According to r2SCAN, a neutral Al vacancy (site 2 of 3) in In3Al3N4P2 in P1 (24-atom cell) has a total magnetization of the cell of 1 μB and a largest local magnetic moment (spin contribution) of 0.180 μB.
According to PBEsol, a silver-for-magnesium substitution in orthorhombic magnesium germanium nitride (sublattice concentration 1/8) has a total magnetization of the cell of 0.982 μB and a largest local magnetic moment (spin contribution) of 0.240 μB.
At the PBEsol level, a neutral In vacancy (next to 1 As and 3 P) in In2Al5P3As4 in P1 (42-atom cell) shows a total magnetization of the cell of 0.972 μB and a largest local magnetic moment (spin contribution) of 0.284 μB.
At the HSE12s level, a neutral O vacancy (next to 1 Fe and 1 Zr) in Sr3ZrFe2O9 in P-3m1 (45-atom cell) shows a total magnetization of the cell of 26 μB and a largest local magnetic moment (spin contribution) of 4.140 μB.